{"compound": "InAs (F-43m) with Mg on 3.7% of the In sites (6.6×10²⁰ cm⁻³)", "system": "periodic array of neutral dopants, at the undoped r2SCAN+rVV10 lattice, site symmetry -43m", "method": "DFT (r2SCAN)", "remark": "not checked against measurements", "average Mg nearest-neighbor distance [angstrom]": 2.583, "Mg displacement from the substitutional site [angstrom]": 0.00, "average nearest-neighbor distance of the replaced atom in the undoped crystal [angstrom]": 2.634}
{"compound": "GaAs (F-43m) with Mg on 3.12% of the Ga sites (6.9×10²⁰ cm⁻³)", "system": "periodic array of neutral dopants, at the undoped r2SCAN lattice, site symmetry -43m", "method": "DFT (r2SCAN)", "remark": "not checked against measurements", "average Mg nearest-neighbor distance [angstrom]": 2.534, "Mg displacement from the substitutional site [angstrom]": 0.00, "average nearest-neighbor distance of the replaced atom in the undoped crystal [angstrom]": 2.454}